arsenopyrite-type FeAsSe; r²SCAN+rVV10; calculated density 7.48 g cm⁻³; signed distance to the hull of all other phases (positive above) 30 meV atom⁻¹; cohesive energy (E$_{coh}$) 3.80 eV per atom [experiment: density = 7.24 g/cm³ (arsenopyrite type, 298 K, X-ray density)]
MgAl2SiN4 (I-42m); Boltzmann equation in r²SCAN; coherence fraction κ$_{C}$/(κ$_{P}$ + κ$_{C}$) at 300 K from r2SCAN BTE calculations 0.15 %; ratio of κ$_{L}$ in the most conductive direction to that in the least conductive at 300 K (Boltzmann transport, r²SCAN) 1.06; minimum over directions of the lattice thermal conductivity κ$_{l}$ at 300 K from r2SCAN Boltzmann transport 118.72 W/(m K); mean relative phonon linewidth at 300 K (r2SCAN) 0.2 %; κ$_{l}$,avg (300 K, phonon BTE, r2SCAN) 123.28 W/(m K)